Crystal; Space group; System; Functional; Remark; Result
CdZn11; Pmm2, No. 25; +1% biaxial strain in the (100) plane, other dimensions held; PBE; doubtful; density of states within about 0.4 eV of the Fermi level 0.264 states/eV per atom
Ta2WRu9; P4/mmm, No. 123; -0.5% biaxial strain in the (001) plane; PBEsol; -; "density of states within about 0.4 eV of the Fermi level 1.004 states/eV per atom; energy relative to the unstrained cell 1.039 meV/atom; mean in-plane stress, positive in tension -2.475 GPa"
AuCdGa4; Pmn21; -; PBE+D4; doubtful: the average over energy may be far from the value at the Fermi level itself, and can even change the other way; density of states within about 0.4 eV of the Fermi level 0.327 states/eV per atom
YMn2GeC; Cmcm, No. 63; spins ferromagnetic; optB86b-vdW; -; "density of states within about 0.4 eV of the Fermi level 0.658 states/eV per atom; spin polarisation near the Fermi level -4.55 %; largest spin moment on one atom 1.362 μB"